First-principles data

Compound; Symmetry; Functional; Bulk modulus B0 [GPa]
Ir₂VGa; No. 139; r²SCAN; 272